Relaxed structures from a DFT study of Pd on Ge's site at the 30° Shockley partial in Ge (Fd-3m)

They can include metastable forms and reference structures, such as a clean host or a free molecule. Learned potentials proposed many of the starting structures, and made any amorphous part.

The defect in the dipole's cell (Ge575Pd), relaxed in r2SCAN:
576
Lattice="21.4749 -19.7064 0.976 20.3655 19.7064 -0.8394 0 0 16.0607" pbc="T T T"
Ge 12.513 9.427 -0.335
Ge 28.772 10.241 -0.285
Ge 17.223 6.146 -0.162
Ge 26.491 6.963 -0.181
Ge 19.524 9.417 -0.151
Ge 26.469 9.411 -0.196
Ge 14.847 10.253 -0.227
Ge 14.869 12.731 -0.214
Ge 17.278 3.687 -0.09
Ge 24.242 3.683 -0.067
Ge 24.186 6.138 -0.129
Ge 19.545 6.959 -0.131
Ge 21.845 10.233 -0.146
Ge 21.852 12.692 -0.121
Ge 17.214 13.525 -0.137
Ge 24.168 13.512 -0.147
Ge 17.271 15.987 -0.066
Ge 24.206 15.969 -0.083
Ge 21.94 2.859 -0.043
Ge 19.614 16.811 -0.037
Ge 19.751 -0.417 0.092
Ge 15.201 0.404 0.076
Ge 22.052 0.403 0.074
Ge 19.889 -2.873 0.197
Ge 12.937 -0.432 0.154
Ge 12.971 -2.904 0.286
Ge 26.881 -2.869 0.288
Ge 29.326 -6.949 0.437
Ge 10.747 -6.307 0.456
Ge 31.659 -6.093 0.54
Ge 10.742 -3.9 0.456
Ge 31.664 -3.598 0.49
Ge 8.411 -7.031 0.58
Ge 6.143 -2.899 0.697
Ge 34.03 -2.824 0.863
Ge 6.208 -0.412 0.871
Ge 3.954 0.428 0.964
Ge 41.266 -0.421 1.078
Ge 38.968 0.419 1.122
Ge 4.234 2.886 1.195
Ge 34.227 -0.368 1.293
Ge 6.603 3.687 1.278
Ge 6.648 6.155 1.368
Ge 34.552 3.766 1.484
Ge 34.578 6.203 1.533
Ge 8.997 6.94 1.581
Ge 11.345 10.27 1.645
Ge 32.246 2.998 1.722
Ge 13.711 6.138 1.749
Ge 29.952 6.999 1.674
Ge 29.942 9.441 1.693
Ge 9.602 -0.657 1.791
Ge 11.436 2.81 1.754
Ge 13.755 3.671 1.835
Ge 27.656 6.163 1.822
Ge 16.039 6.965 1.825
Ge 16.025 9.431 1.797
Ge 18.357 10.24 1.85
Ge 25.312 10.227 1.821
Ge 25.312 12.676 1.842
Ge 18.457 2.863 1.944
Ge 25.405 2.868 1.949
Ge 27.693 3.714 1.892
Ge 20.711 6.136 1.888
Ge 23.024 6.954 1.879
Ge 23 9.409 1.859
Ge 18.372 12.703 1.874
Ge 20.7 13.519 1.894
Ge 23.075 16.806 1.946
Ge 20.769 3.68 1.952
Ge 20.752 15.978 1.962
Ge 16.29 -0.42 2.137
Ge 23.226 -0.419 2.093
Ge 30.061 -0.393 2.088
Ge 11.751 0.381 2.133
Ge 18.59 0.408 2.099
Ge 25.513 0.413 2.074
Ge 18.759 -16.82 2.177
Ge 21.084 -15.99 2.159
Ge 21.134 -13.531 2.239
Ge 21.066 -3.692 2.217
Ge 16.422 -2.878 2.228
Ge 23.377 -2.873 2.227
Ge 16.521 -12.692 2.297
Ge 23.461 -12.711 2.259
Ge 16.523 -10.242 2.328
Ge 23.477 -10.249 2.295
Ge 18.834 -9.422 2.289
Ge 25.807 -9.434 2.346
Ge 18.81 -6.968 2.28
Ge 25.795 -6.971 2.33
Ge 14.172 -6.171 2.344
Ge 21.123 -6.149 2.272
Ge 14.13 -3.715 2.291
Ge 28.08 -3.682 2.338
Ge 28.123 -6.148 2.415
Ge 9.583 -3.014 2.43
Ge 30.399 -2.822 2.423
Ge 32.221 0.641 2.36
Ge 30.492 -10.279 2.515
Ge 11.894 -9.47 2.451
Ge 11.882 -7.028 2.474
Ge 32.841 -6.949 2.579
Ge 7.255 -6.223 2.607
Ge 7.278 -3.783 2.65
Ge 35.189 -6.159 2.77
Ge 35.238 -3.692 2.847
Ge 7.58 0.372 2.797
Ge 37.606 -2.894 2.931
Ge 2.829 -0.426 2.956
Ge 0.543 0.418 3.005
Ge 37.885 -0.434 3.138
Ge 35.628 0.407 3.209
Ge 7.801 2.822 3.268
Ge 35.698 2.888 3.429
Ge 10.175 6.08 3.626
Ge 33.426 7.012 3.56
Ge 10.172 3.582 3.686
Ge 31.095 3.884 3.698
Ge 31.089 6.29 3.695
Ge 12.51 6.939 3.728
Ge 12.513 9.425 3.682
Ge 28.787 10.234 3.732
Ge 26.499 6.973 3.837
Ge 26.474 9.421 3.821
Ge 14.851 10.241 3.795
Ge 14.875 12.711 3.815
Ge 14.95 2.855 3.889
Ge 28.865 2.894 3.888
Ge 17.271 3.683 3.929
Ge 17.215 6.145 3.855
Ge 24.194 6.141 3.887
Ge 19.539 6.957 3.885
Ge 19.522 9.417 3.862
Ge 21.843 10.235 3.869
Ge 21.857 12.695 3.892
Ge 17.215 13.518 3.887
Ge 24.177 13.514 3.866
Ge 24.224 15.973 3.926
Ge 21.945 2.862 3.974
Ge 24.246 3.686 3.953
Ge 17.272 15.979 3.962
Ge 19.61 16.807 3.986
Ge 19.786 -0.414 4.106
Ge 26.636 -0.412 4.117
Ge 15.078 0.401 4.127
Ge 22.08 0.408 4.095
Ge 28.901 0.424 4.066
Ge 22.22 -16.818 4.158
Ge 17.634 -15.979 4.21
Ge 24.56 -15.988 4.186
Ge 17.594 -3.696 4.237
Ge 19.896 -2.87 4.213
Ge 12.77 -0.456 4.232
Ge 17.67 -13.523 4.284
Ge 24.618 -13.527 4.27
Ge 19.985 -12.702 4.258
Ge 26.958 -12.716 4.34
Ge 19.992 -10.244 4.293
Ge 15.366 -9.424 4.346
Ge 22.312 -9.427 4.3
Ge 15.345 -6.974 4.34
Ge 22.291 -6.968 4.289
Ge 17.65 -6.15 4.289
Ge 24.613 -6.154 4.321
Ge 24.559 -3.696 4.258
Ge 12.973 -2.905 4.308
Ge 26.873 -2.862 4.305
Ge 13.067 -10.265 4.428
Ge 26.984 -10.245 4.368
Ge 29.333 -6.948 4.447
Ge 29.324 -9.432 4.493
Ge 10.701 -6.178 4.481
Ge 31.671 -6.093 4.546
Ge 10.685 -3.714 4.488
Ge 31.684 -3.599 4.489
Ge 8.407 -7.025 4.597
Ge 6.186 -2.931 4.704
Ge 6.4 -0.462 4.816
Ge 34.08 -2.854 4.854
Ge 4.097 0.406 4.926
Ge 32.314 0.636 4.929
Ge 41.244 -0.427 5.14
Ge 34.462 -0.42 5.198
Ge 38.967 0.418 5.197
Ge 4.255 2.875 5.198
Ge 6.616 3.677 5.273
Ge 6.656 6.149 5.372
Ge 34.589 3.778 5.46
Ge 34.593 6.214 5.538
Ge 32.296 2.989 5.596
Ge 9.001 6.939 5.591
Ge 29.95 7.021 5.74
Ge 29.942 9.454 5.736
Ge 11.344 10.274 5.66
Ge 11.403 2.792 5.785
Ge 13.699 6.127 5.771
Ge 27.659 6.159 5.839
Ge 16.031 6.955 5.847
Ge 16.023 9.422 5.819
Ge 25.31 10.226 5.839
Ge 13.736 3.653 5.856
Ge 27.704 3.705 5.892
Ge 20.713 6.14 5.902
Ge 23.026 6.955 5.893
Ge 22.999 9.409 5.875
Ge 18.356 10.233 5.867
Ge 18.378 12.694 5.891
Ge 25.306 12.674 5.864
Ge 20.705 13.516 5.909
Ge 30.281 -0.355 5.977
Ge 18.461 2.866 5.958
Ge 25.413 2.866 5.967
Ge 20.771 3.683 5.968
Ge 20.761 15.975 5.975
Ge 23.088 16.807 5.956
Ge 16.326 -0.42 6.109
Ge 23.23 -0.417 6.133
Ge 18.615 0.411 6.091
Ge 25.522 0.411 6.123
Ge 18.761 -16.815 6.197
Ge 21.083 -15.982 6.181
Ge 21.067 -3.69 6.235
Ge 16.427 -2.877 6.236
Ge 23.378 -2.871 6.246
Ge 21.135 -13.523 6.258
Ge 16.532 -12.682 6.306
Ge 23.461 -12.701 6.278
Ge 16.527 -10.234 6.342
Ge 23.482 -10.239 6.311
Ge 18.838 -9.417 6.307
Ge 18.812 -6.964 6.3
Ge 25.807 -6.957 6.343
Ge 21.124 -6.146 6.29
Ge 14.136 -3.715 6.313
Ge 28.107 -3.658 6.345
Ge 11.575 0.354 6.257
Ge 11.896 -9.464 6.44
Ge 25.812 -9.424 6.363
Ge 11.887 -7.029 6.44
Ge 14.179 -6.168 6.353
Ge 28.139 -6.13 6.423
Ge 30.441 -2.796 6.416
Ge 30.493 -10.28 6.528
Ge 32.837 -6.946 6.597
Ge 7.25 -6.233 6.634
Ge 9.549 -3.005 6.58
Ge 7.255 -3.794 6.702
Ge 35.187 -6.164 6.791
Ge 35.237 -3.7 6.869
Ge 2.904 -0.425 6.921
Ge 7.391 0.41 6.921
Ge 37.596 -2.888 6.952
Ge 0.622 0.418 6.984
Ge 37.792 -0.419 7.186
Ge 9.528 -0.651 7.254
Ge 35.513 0.455 7.258
Ge 7.764 2.845 7.302
Ge 35.671 2.92 7.448
Ge 10.165 6.087 7.646
Ge 33.435 7.013 7.571
Ge 10.153 3.591 7.708
Ge 31.164 3.71 7.68
Ge 31.141 6.165 7.692
Ge 12.503 6.943 7.746
Ge 12.511 9.43 7.698
Ge 26.471 9.411 7.836
Ge 14.85 10.244 7.815
Ge 28.776 10.237 7.759
Ge 14.874 12.717 7.835
Ge 14.963 2.854 7.901
Ge 28.88 2.893 7.89
Ge 17.277 3.689 7.943
Ge 17.222 6.148 7.871
Ge 24.189 6.138 7.904
Ge 19.544 6.961 7.901
Ge 26.494 6.962 7.851
Ge 19.523 9.419 7.881
Ge 21.844 10.235 7.886
Ge 21.851 12.693 7.912
Ge 17.218 13.518 7.898
Ge 24.167 13.513 7.886
Ge 24.204 15.97 7.949
Ge 29.108 0.45 8.016
Ge 21.944 2.86 7.989
Ge 24.246 3.683 7.965
Ge 17.281 15.978 7.971
Ge 19.622 16.809 7.998
Ge 19.759 -0.413 8.134
Ge 26.793 -0.403 8.097
Ge 15.197 0.404 8.11
Ge 22.063 0.406 8.123
Ge 22.237 -16.817 8.166
Ge 17.625 -15.979 8.227
Ge 24.575 -15.989 8.191
Ge 19.892 -2.869 8.23
Ge 12.933 -0.432 8.186
Ge 17.667 -13.521 8.3
Ge 24.626 -13.527 8.279
Ge 19.984 -12.7 8.275
Ge 26.966 -12.721 8.35
Ge 19.997 -10.242 8.309
Ge 22.316 -9.421 8.316
Ge 22.301 -6.962 8.303
Ge 17.642 -6.147 8.306
Ge 24.624 -6.144 8.334
Ge 17.589 -3.692 8.254
Ge 24.576 -3.684 8.27
Ge 12.97 -2.904 8.318
Ge 26.9 -2.858 8.316
Ge 13.052 -10.248 8.442
Ge 26.988 -10.248 8.381
Ge 15.362 -9.427 8.361
Ge 15.336 -6.977 8.358
Ge 29.325 -9.43 8.506
Ge 29.332 -6.944 8.462
Ge 10.747 -6.308 8.489
Ge 10.741 -3.9 8.489
Ge 31.676 -3.582 8.507
Ge 8.413 -7.035 8.618
Ge 31.666 -6.08 8.563
Ge 6.142 -2.899 8.729
Ge 34.064 -2.845 8.865
Ge 6.203 -0.412 8.903
Ge 3.947 0.428 8.997
Ge 41.31 -0.426 9.119
Ge 34.369 -0.406 9.241
Ge 39.032 0.417 9.166
Ge 4.233 2.886 9.226
Ge 6.602 3.688 9.309
Ge 6.648 6.156 9.398
Ge 34.576 3.776 9.5
Ge 34.594 6.21 9.554
Ge 8.996 6.944 9.612
Ge 32.286 2.977 9.707
Ge 29.971 6.973 9.72
Ge 29.951 9.421 9.737
Ge 11.343 10.282 9.677
Ge 9.598 -0.656 9.822
Ge 11.434 2.81 9.785
Ge 13.71 6.139 9.78
Ge 27.667 6.151 9.845
Ge 16.026 9.429 9.836
Ge 13.753 3.672 9.866
Ge 27.712 3.701 9.902
Ge 20.711 6.137 9.919
Ge 16.037 6.964 9.861
Ge 23.025 6.954 9.909
Ge 23.001 9.409 9.89
Ge 18.356 10.24 9.885
Ge 25.313 10.225 9.852
Ge 18.372 12.702 9.911
Ge 25.312 12.675 9.873
Ge 20.7 13.519 9.929
Ge 18.458 2.863 9.975
Ge 25.424 2.864 9.972
Ge 20.77 3.681 9.983
Ge 20.752 15.977 9.999
Ge 23.075 16.807 9.981
Ge 23.29 -0.41 10.123
Ge 30.212 -0.356 10.111
Ge 18.587 0.408 10.131
Ge 25.606 0.413 10.102
Ge 18.769 -16.818 10.205
Ge 21.09 -15.986 10.19
Ge 21.076 -3.685 10.246
Ge 16.287 -0.421 10.169
Ge 11.746 0.382 10.164
Ge 21.139 -13.527 10.271
Ge 16.532 -12.682 10.326
Ge 23.465 -12.706 10.291
Ge 23.482 -10.244 10.326
Ge 18.84 -9.415 10.319
Ge 18.817 -6.962 10.31
Ge 21.131 -6.142 10.302
Ge 14.129 -3.715 10.323
Ge 16.421 -2.878 10.259
Ge 23.391 -2.866 10.256
Ge 32.431 0.628 10.288
Ge 16.529 -10.235 10.356
Ge 25.812 -9.428 10.377
Ge 25.804 -6.962 10.358
Ge 14.172 -6.171 10.376
Ge 28.133 -6.138 10.441
Ge 28.106 -3.67 10.362
Ge 30.492 -10.274 10.545
Ge 11.896 -9.471 10.484
Ge 11.882 -7.03 10.508
Ge 9.582 -3.014 10.462
Ge 30.427 -2.803 10.452
Ge 32.835 -6.933 10.613
Ge 7.255 -6.222 10.641
Ge 7.277 -3.783 10.682
Ge 35.183 -6.145 10.81
Ge 7.577 0.373 10.828
Ge 35.227 -3.67 10.884
Ge 37.609 -2.893 10.962
Ge 2.832 -0.426 11
Ge 0.548 0.416 11.055
Ge 37.932 -0.442 11.172
Ge 35.681 0.394 11.202
Ge 7.801 2.823 11.299
Ge 35.702 2.871 11.444
Ge 33.428 6.992 11.587
Ge 10.171 3.584 11.717
Ge 31.128 3.784 11.731
Ge 10.175 6.082 11.656
Ge 31.114 6.22 11.74
Ge 12.511 9.429 11.712
Ge 12.509 6.943 11.759
Ge 26.477 9.414 11.848
Ge 14.847 10.25 11.831
Ge 28.789 10.227 11.763
Ge 14.949 2.854 11.918
Ge 28.863 2.894 11.909
Ge 17.216 6.142 11.886
Ge 24.198 6.137 11.914
Ge 19.539 6.957 11.916
Ge 26.505 6.963 11.861
Ge 19.523 9.417 11.894
Ge 21.844 10.235 11.9
Ge 14.867 12.726 11.852
Ge 21.858 12.694 11.924
Ge 17.21 13.523 11.922
Ge 24.177 13.514 11.897
Ge 21.952 2.862 12
Ge 17.27 3.681 11.959
Ge 24.256 3.681 11.975
Ge 17.262 15.984 11.999
Ge 24.225 15.973 11.959
Ge 19.602 16.808 12.021
Ge 19.796 -0.415 12.127
Ge 22.096 0.407 12.109
Ge 29.057 0.449 12.145
Ge 22.221 -16.817 12.191
Ge 17.633 -15.981 12.237
Ge 24.56 -15.988 12.219
Ge 19.898 -2.871 12.24
Ge 26.749 -0.403 12.161
Ge 15.074 0.401 12.156
Ge 17.67 -13.526 12.314
Ge 24.619 -13.526 12.301
Ge 19.986 -12.701 12.289
Ge 19.994 -10.243 12.323
Ge 22.315 -9.422 12.33
Ge 22.298 -6.962 12.319
Ge 17.649 -6.154 12.318
Ge 17.595 -3.698 12.266
Ge 24.575 -3.684 12.286
Ge 12.972 -2.906 12.338
Ge 26.9 -2.857 12.335
Ge 12.767 -0.457 12.262
Ge 26.959 -12.714 12.372
Ge 26.985 -10.244 12.399
Ge 15.364 -9.433 12.376
Ge 15.344 -6.98 12.371
Ge 24.623 -6.145 12.35
Ge 13.065 -10.278 12.46
Ge 29.322 -9.429 12.524
Ge 29.328 -6.945 12.479
Ge 10.7 -6.18 12.512
Ge 10.684 -3.715 12.519
Ge 31.663 -3.585 12.533
Ge 8.407 -7.03 12.629
Ge 31.659 -6.083 12.586
Ge 6.185 -2.928 12.735
Pd 32.039 0.515 12.754
Ge 34.02 -2.779 12.857
Ge 6.401 -0.461 12.85
Ge 4.1 0.407 12.964
Ge 34.279 -0.273 13.094
Ge 41.23 -0.426 13.19
Ge 38.945 0.419 13.25
Ge 4.256 2.876 13.23
Ge 6.617 3.678 13.305
Ge 6.657 6.15 13.403
Ge 34.537 3.687 13.488
Ge 34.556 6.156 13.568
Ge 9.002 6.941 13.622
Ge 32.252 2.788 13.666
Ge 11.344 10.277 13.692
Ge 11.404 2.792 13.814
Ge 13.7 6.127 13.799
Ge 29.955 6.992 13.762
Ge 16.024 9.422 13.847
Ge 29.944 9.436 13.763
Ge 13.736 3.654 13.885
Ge 27.706 3.701 13.924
Ge 20.714 6.137 13.93
Ge 27.656 6.153 13.869
Ge 16.031 6.955 13.876
Ge 23.027 6.953 13.919
Ge 23 9.407 13.903
Ge 18.356 10.234 13.898
Ge 25.311 10.222 13.866
Ge 18.377 12.696 13.921
Ge 25.307 12.671 13.893
Ge 20.704 13.516 13.939
Ge 18.463 2.863 13.986
Ge 25.414 2.867 13.996
Ge 20.773 3.681 13.993
Ge 20.76 15.976 14.005
Ge 23.086 16.807 13.987
Ge 16.326 -0.422 14.133
Ge 23.236 -0.42 14.145
Ge 18.616 0.408 14.11
Ge 25.532 0.411 14.127
Ge 18.753 -16.814 14.229
Ge 21.079 -15.983 14.213
Ge 21.134 -13.523 14.29
Ge 16.507 -12.722 14.338
Ge 23.461 -12.7 14.309
Ge 23.483 -10.237 14.342
Ge 18.827 -9.435 14.337
Ge 18.804 -6.975 14.329
Ge 21.12 -6.153 14.319
Ge 14.135 -3.718 14.342
Ge 21.065 -3.694 14.262
Ge 16.427 -2.879 14.264
Ge 23.379 -2.875 14.271
Ge 30.325 -0.265 14.255
Ge 11.577 0.355 14.287
Ge 16.511 -10.261 14.372
Ge 25.815 -9.42 14.394
Ge 25.81 -6.95 14.376
Ge 14.177 -6.173 14.382
Ge 28.116 -3.64 14.382
Ge 11.895 -9.474 14.469
Ge 11.886 -7.034 14.47
Ge 28.146 -6.122 14.459
Ge 30.455 -2.757 14.482
Ge 30.493 -10.277 14.559
Ge 32.83 -6.941 14.628
Ge 9.55 -3.003 14.61
Ge 7.248 -6.229 14.66
Ge 7.256 -3.792 14.73
Ge 35.165 -6.12 14.811
Ge 35.197 -3.63 14.89
Ge 37.57 -2.874 14.981
Ge 2.901 -0.425 14.957
Ge 0.615 0.418 15.023
Ge 7.396 0.411 14.951
Ge 37.673 -0.401 15.203
Ge 9.532 -0.65 15.285
Ge 35.335 0.466 15.28
Ge 7.767 2.845 15.332
Ge 35.65 2.913 15.495
Ge 33.421 6.989 15.602
Ge 10.155 3.591 15.738
Ge 31.15 3.663 15.718
Ge 10.167 6.087 15.675
Ge 31.129 6.141 15.725
Ge 12.505 6.941 15.775
Ge 14.964 2.854 15.929
Ge 28.849 2.9 15.949
Ge 28.958 0.449 16.114
Ge 22.235 -16.817 16.197
Ge 24.573 -15.989 16.222
Ge 26.685 -0.421 16.153
Ge 17.611 -15.988 16.261
Ge 17.656 -13.531 16.333
Ge 24.625 -13.528 16.309
Ge 19.975 -12.707 16.305
Ge 19.99 -10.249 16.339
Ge 22.31 -9.428 16.346
Ge 22.293 -6.969 16.334
Ge 17.638 -6.154 16.335
Ge 17.586 -3.696 16.282
Ge 24.56 -3.695 16.301
Ge 26.966 -12.723 16.38
Ge 26.986 -10.25 16.412
Ge 15.356 -9.44 16.391
Ge 15.331 -6.985 16.387
Ge 24.616 -6.153 16.366
Ge 13.046 -10.262 16.471
Ge 29.322 -9.434 16.538
